According to DFT-r2SCAN, Ba4LaRu3O12 in Cm has a m_e* of 11.00 m_e.
At the r2SCAN+U level, Co7Sb2O12 in C2, no. 5 shows a m_e* of 0.39 m_e.
According to r2SCAN+U, Rb2WClF6 in P1, no. 1 has a m_e* of 28.00 m_e.
According to DFT-r2SCAN, Pb2CuNpS5 in Cmc21 has a m_e* of 3.20 m_e.
According to r2SCAN+rVV10, BaPdCl6 in C2/c, no. 15 has a m_e* of 1.60 m_e.
At the DFT-r2SCAN level, GeO2 in C2221, no. 20 shows a m_e* of 0.48 m_e.
According to r2SCAN+rVV10, Cs2SrH2F2 in I4/mmm, no. 139 has a m_e* of 0.58 m_e.
According to DFT-r2SCAN, RbPaV2O7 in P4/mmm, no. 123 has a m_e* of 6.50 m_e.
At the DFT-r2SCAN level, Rb2InPuO6 in Fm-3m, no. 225 shows a m_e* of 4.70 m_e.
According to r2SCAN+U, NiTi(PO4)2 in P21/m has a m_e* of 13.00 m_e.
According to r2SCAN+rVV10, Y7RhBr12 in R-3 has a m_e* of 3.50 m_e.
At the r2SCAN+rVV10 level, PtTeIBr in P21/m, no. 11 shows a m_e* of 0.37 m_e.
At the r2SCAN+rVV10 level, CsTlSiS3 in P-1, no. 2 shows a m_e* of 1.20 m_e.
At the r2SCAN+rVV10 level, K4Tb3ErS8 in R-3m, no. 166 shows a m_e* of 0.59 m_e.
According to r2SCAN+rVV10, C11H9BrN2O2 in P-1, no. 2 has a m_e* of 8.30 m_e.
At the r2SCAN+rVV10 level, Cs3ScAs2 in Ibam, no. 72 shows a m_e* of 0.55 m_e.
According to r2SCAN+rVV10, Tl3Ho2ScSe6 in C2/m, no. 12 has a m_e* of 0.98 m_e.
According to DFT-r2SCAN, Nd2SiO4Se in Pbcm, no. 57 has a m_e* of 1.40 m_e.
At the DFT-r2SCAN level, CaCuGeO4·H2O in P21/c, no. 14 shows a m_e* of 20.00 m_e.
According to DFT-r2SCAN, Tl6CdF8 in R-3, no. 148 has a m_e* of 1.10 m_e.
At the r2SCAN+rVV10 level, AcCd3P3 in P63/mmc, no. 194 shows a m_e* of 0.55 m_e.
At the r2SCAN+rVV10 level, C14H15NO6 in P-1, no. 2 shows a m_e* of 40.00 m_e.
At the r2SCAN+U level, CaNiFeO(PO4)2 in Pnma, no. 62 shows a m_e* of 3.50 m_e.
According to r2SCAN+rVV10, C14H18N4O4S2 in P-1, no. 2 has a m_e* of 7.10 m_e.